According to rVV10, CaClI in C2/m has a softest optical mode frequency at q = 0 (negative if unstable) of 40.81 cm^-1. At the DFT-LDA level, WVS2Se2 in P3m1 shows a magnetic moment per atom of 0.08 μ_B/atom. According to DFT (PBEsol), Na3As-type trilithium phosphide has a formation energy from the elements of -0.71 eV/atom. According to r2SCAN meta-GGA, vanadium nickel silicide (V2NiSi2) in P4/mbm (lattice parameters set to Ti2NiSi2 values) has a mean distance to the closest neighbouring atom of 2.403 angstrom and a V-site bond length averaged over the 15 nearest neighbours of 2.859 angstrom. At the DFT (PBEsol) level, rubidium aluminum bromide (RbAlBr6) in P1 shows an orientationally averaged electronic relative permittivity εr,∞ of 3.001 and a direction-averaged n(0) of 1.732. According to HSE06 hybrid DFT, lanthanum lutetium selenide (LaLuSe3) in Pnma has a calculated energy band gap of 2.74 eV. At the HSE06 hybrid DFT level, Pb5Se4Te in R-3m shows a calculated energy band gap of 0.85 eV. At the LDA (VWN) level, yttrium hafnium nitride (YHf2N3) in I4/mmm shows a mean density of states in a window of roughly ±0.2 eV centred on EF of 0.244 states/eV per atom. According to r2SCAN+D3(BJ)+SOC, niobium vanadium nitride (NbVN2) in Pmc2_1 has a mean density of states in a window of roughly ±0.2 eV centred on EF of 0.122 states/eV per atom. According to DFT (PBEsol), Mo3AsP2 in P-6m2 has a C33 of 470.0 GPa, a C44 of 176.5 GPa, an isotropically averaged Drude plasma energy of 5.349 eV, a basal-plane Drude plasma energy ħω_p of 5.101 eV, an ωp ∥ c of 5.813 eV and an orientation-averaged ρλ product of 11.03 10⁻¹⁶ Ω m². According to TM, Ga3NSb2 in I-4m2 has a V/N of 21.6 Å3/atom. At the rev-vdW-DF2 level, As2S2Se in R-3m shows a V/N of 21.5 Å3/atom. At the PET-MAD-S 1.6 (machine-learned potential) level, lithium silver aluminum sulfide (LiAgAl2S4) in I-4 shows a modulus of rigidity (Hill average) of 21.96 GPa, an aggregate Young's modulus Y (VRH) of 58.08 GPa, a C11 of 74.52 GPa, a C12 of 41.03 GPa, a C13 of 46.90 GPa and a C33 of 71.67 GPa. According to DFT (PBEsol), intermetallic MoRhNi in P6_3/mmc has a polycrystalline transverse sound velocity of 2.003 km/s and a Debye temperature ΘD from the average sound velocity of 286.9 K. According to r2SCAN meta-GGA, cubic CaTiO3 in Pm-3m has a softest optical mode frequency at q = 0 (negative if unstable) of -130.0 cm^-1. According to HSE06 hybrid DFT, lanthanum yttrium sulfide (La3YS4) in Cmmm (remark: doubtful: it includes the strain energy of another functional's geometry) has a formation energy from the elements of -2.32 eV/atom. According to MACE-MPA-0 (machine-learned potential), lanthanum iron zinc oxide (La2FeZnO6) in R-3 (remark: without LO-TO splitting) has a highest optical phonon frequency at Γ of 438 cm^-1. At the DFT (PBEsol) level, potassium calcium bismuth iodide (KCaBiI6) in P312 (ε_biax = +1.6% in the (0001) plane, all other strains zero) shows a calculated smallest valence-to-conduction band gap at the same k-point of 2.861 eV. At the optPBE-vdW level, Be5Hf in P6/mmm shows an out-of-plane (c-axis) ρλ product of 20.97 10⁻¹⁶ Ω m². According to HSE06+D3(BJ), LaYO2BrI in Imm2 has a mh* (harmonic average over directions) of 0.839 m_e, a modulus of rigidity (Hill average) of 29.38 GPa, an aggregate Young's modulus Y (VRH) of 71.54 GPa, a largest normal-mode wavenumber at the simulation cell's Brillouin-zone center of 586.3 cm^-1, an alloy formation enthalpy from the P4mm parent compounds Y2O2BrI and La2O2BrI of 14.31 meV/atom and a VRH Poisson's ratio of 0.218. At the DFT (PBEsol) level, Zr2Ir3Cd2 in R-3m (+1.2% uniaxial strain along [1-100]) shows a V/N of 18.5 Å3/atom. According to optB88-vdW, intermetallic HfPt2Ni in P4/mmm has a formation energy from the elements of -0.96 eV/atom. According to DFT-LDA, Ga4N3P in Cm (lattice parameters set to Al4N3P values) has a calculated energy band gap of 0.00 eV. At the r2SCAN meta-GGA level, intermetallic Ti4In3 in P6/mmm shows a V/N of 19.0 Å3/atom. At the HSEsol level, indium gallium arsenide (In2GaAs3) in Cmc2_1 shows a calculated smallest valence-to-conduction band gap at the same k-point of 0.473 eV. According to r2SCAN meta-GGA, lithium strontium bromide (Li2SrBr4) in C2/m has a mean interatomic distance between lithium and its 4 nearest neighbouring atoms of 2.559 angstrom. According to DFT-LDA, intermetallic MgZr4Zn in P4/mmm has a V/N of 20.1 Å3/atom. At the DFT (PBEsol) level, Cs2Hg2Br2I3Cl in Pm shows a largest normal-mode wavenumber at the simulation cell's Brillouin-zone center of 237.6 cm^-1. At the HLE17 level, Sc2InN3 in I4/mmm shows a calculated energy band gap of 0.96 eV. According to B1WC, Rb4HCl2Br in P2/m (-1% [100] uniaxial strain) has a calculated energy band gap of 4.64 eV. According to HISS, lithium copper gallium selenide (LiCuGa2Se4) in I-4 (+1.5% [110] uniaxial strain) has a calculated smallest valence-to-conduction band gap at the same k-point of 2.530 eV. At the HSE06 hybrid DFT level, RaCu2Cl6 in Immm (on the lattice of RaAg2Cl6) (remark: doubtful: it relaxed to a cell whose proportions differ from the given one's by over 8%) shows a calculated energy band gap of 0.00 eV.